Computed values

With DFT-r2SCAN, we obtain for Sc8FeRuCo2 [P422] (1 + 1 superlattice) a ΔEf of -0.17 eV per atom.
Calculations on Rb₂SrCaAsP [Pmm2, no. 25] (m/n superlattice, m = 1, n = 1) with DFT-r2SCAN yield a ΔEf of -0.95 eV per atom.
Calculations on ZrSnS2Te2 [Cc] with rSCAN (remark: doubtful: it includes the strain energy of another functional's geometry) yield a ΔEf of -0.81 eV per atom.
With DFT-r2SCAN, we obtain for In₂NbVO₈ [C2/m, no. 12] (m/n superlattice, m = 2, n = 2) a ΔEf of -2.35 eV per atom.
With revTPSS, we obtain for L12 ZrIr3 [Pm-3m] (remark: doubtful: it includes the strain energy of another functional's geometry) a ΔEf of -0.74 eV per atom.
Calculations on WMoRuRh [P4mm] (3 + 3 superlattice) with DFT-r2SCAN yield a ΔEf of -0.05 eV per atom.
Calculations on CeZrS₄ [P4/nmm, no. 129] (m/n superlattice, m = 2, n = 2) with DFT-PBEsol yield a ΔEf of -1.56 eV per atom.
With PET-OMat-S (machine-learned potential), we obtain for HfTiNi3CuGa2 [P3m1] (1 + 1 superlattice) a ΔEf of -0.48 eV per atom.
With AM05, we obtain for V₃Mo₃RhGa [R3̄, no. 148] (m/n superlattice, m = 2, n = 2) (remark: doubtful: it includes the strain energy of another functional's geometry) a ΔEf of -0.19 eV per atom.
In the lab, GeS (Pnma) shows a formation enthalpy of -69 kJ/mol (298 K). With rev-vdW-DF2, we obtain for orthorhombic GeS [Pnma] a ΔEf of -0.40 eV per atom.
With OFR2, we obtain for NaLaNiCuAs2 [P-6m2] (2 + 2 superlattice) a ΔEf of -0.71 eV per atom.
With SevenNet-0 (machine-learned potential), we obtain for CaFe₂Ni₃ [P6/mmm, no. 191] a ΔEf of -0.01 eV per atom.